Computed values

crystal	symmetry	theory	result
C20H14BN	P21	r2SCAN+rVV10	nearest neighbours (C–H) 1.08 Å; nearest neighbours (C–C) 1.35 Å; nearest neighbours (C–N) 1.39 Å; nearest neighbours (B–N) 1.46 Å
NbI₃	C2/m	hybrid DFT (HSE06)	computed band gap 1.10 eV
BiNiO3	P21/m	r2SCAN+U	volume 11.6 Å³ per atom
ordered Ta₀.₅Nb₁.₅Se₃	P6₃22	DFT (r2SCAN)	formation energy -0.96 eV per atom
Ca₄In₂O	I4₁/amd	DFT (r2SCAN)	shear modulus 38.1 GPa; Young's modulus 90.7 GPa; Poisson ratio 0.19; density 4.03 g/cm³; hydrostatic bulk modulus 48.7 GPa; universal anisotropy index 0.25
NiPt₂In₄	R3̄m	DFT (r2SCAN)	plasma frequency 5.94 eV; rms Fermi velocity 7.35 ×10⁵ m/s; resistivity times mean free path 10.7 ×10⁻¹⁶ Ω m²; lowest plasma frequency 5.56 eV; highest plasma frequency 6.12 eV; resistivity times mean free path along best axis 10.5 ×10⁻¹⁶ Ω m²
K₃Bi₂ScS₆	C2/m	r2SCAN+rVV10	electron density of states mass 1.2 m_e; effective density of conduction states at 300 K 3.4e+19 per cm³; distance to the next conduction band 0.63 eV; hole mass 0.80 m_e; hole density of states mass 5.4 m_e; effective density of valence states at 300 K 3.1e+20 per cm³
Zn₅Ga₂Al₄	C2/m	DFT (r2SCAN)	absorption of a small sphere in water (400 to 700 nm) 5.3 μm²/μm³; absorption of a small sphere in water (700 to 1350 nm) 1.5 μm²/μm³